Simulation summary

Within HSE06, Co4Hf2Si3Ge (space group Amm2) is found to have a computed energy gap of 0.00 eV.
A neutral vacancy on the Zr sublattice in rhombohedral zirconium titanium nitride (ZrTi4N2) (space group R-3m) (28-atom cell, μi = μi(pure element)) was studied in PBEsol (remark: doubtful: the cell, or its vacuum, may be too small for this result), where its formation energy equals 1.37 eV.
Hf incorporated on the Ta sublattice in orthorhombic tantalum vanadium silicide (TaV2Si6) (space group C222) (1 out of 4) was studied in PET-OMAD-S (machine-learned potential), where its substitutional energy equals 0.30 eV.
tetragonal intermetallic CrAl4 (space group I4/m) was studied in PBEsol, where its DOS within ~0.2 eV of EF equals 0.461 states/eV per atom, its spin polarization near the Fermi level equals -14.80 %, its Voigt–Reuss–Hill shear modulus equals 28.77 GPa, its E_Hill equals 79.88 GPa, its elastic stiffness c11 equals 152.7 GPa and its elastic stiffness c12 equals 108.0 GPa.